DFT results

Q: What does DD-PBE0 on HSE06 geometries give for F on O's site next to Ge on Si's site in alpha-quartz SiO2 (P3221) (charge 0, spin 1/2, about C1 symmetry, nucleus: Si with 4 O at 1.61 to 1.62 Å, 2.98 Å from the atom with the most spin)?
A: The net spin on the atom (in its Voronoi cell) is 0.001 electrons.

Task: estimate the PBEsol on HSE06 geometries result for the Sb–C complex (Sb_Si–Cᵢ) in c-Si (charge +2, spin 1/2, about Cs symmetry, nucleus: Si with 1 C at 1.85 Å and 3 Si at 2.34 to 2.43 Å, 1.85 Å from the atom with the most spin) (remark: another electronic state than HSE06's).
Answer: net spin on the atom (in its Voronoi cell) 0.017 electrons

Task: estimate the PBEsol on HSE06 geometries result for H at an interstitial site in baddeleyite (ZrO₂) (charge 0, spin 1/2, about C1 symmetry, nucleus: Zr with 7 O at 2.05 to 2.29 Å, 3.32 Å from the atom with the most spin) (remark: this charge is never the stable one).
Answer: net spin on the atom (in its Voronoi cell) 0.058 electrons

Q: What does r²SCAN on HSE06 geometries give for the Ge–vacancy complex (Ge_Al–V_O) in alpha-Al₂O₃ (charge 0, spin 1/2, about C1 symmetry, nucleus: O with 3 Al at 1.84 to 1.97 Å and 1 Ge at 1.95 Å, 1.95 Å from the atom with the most spin)?
A: The net spin on the atom (in its Voronoi cell) is 0.044 electrons.

Task: estimate the DD-PBE0 on HSE06 geometries result for the H–H complex (Hᵢ–Hᵢ) in hafnon (HfSiO₄) (charge -1, spin 1/2, about C2 symmetry, nucleus: Si with 4 O at 1.63 to 1.64 Å, 2.22 Å from the atom with the most spin, mean of 2 alike) (remark: this charge is never the stable one).
Answer: net spin on the atom (in its Voronoi cell) 0.005 electrons

Task: estimate the PBEsol on HSE06 geometries result for a vacancy of O next to a vacancy of Si in Si2N2O (Cmc21) (charge -1, spin 1/2, about C1 symmetry, nucleus: Si with 1 O at 1.64 Å and 3 N at 1.69 to 1.76 Å, 1.69 Å from the atom with the most spin).
Answer: net spin on the atom (in its Voronoi cell) 0.007 electrons

Task: estimate the DD-PBE0 on HSE06 geometries result for a Mg-for-Hf substitution in monoclinic HfO₂ (charge -1, spin 1/2, about C1 symmetry, nucleus: Hf with 7 O at 2.04 to 2.23 Å, 2.23 Å from the atom with the most spin) (remark: this charge is never the stable one).
Answer: net spin on the atom (in its Voronoi cell) -0.011 electrons

Task: estimate the r²SCAN on HSE06 geometries result for the B–vacancy complex (B_Si–V_Si) in zinc blende Si₀.₅Ge₀.₅ (an ordered alloy, charge -1, spin 1, about Cs symmetry, nucleus: Ge with 3 Si at 2.42 to 2.43 Å, 3.54 Å from the atom with the most spin, mean of 2 alike).
Answer: net spin on the atom (in its Voronoi cell) 0.306 electrons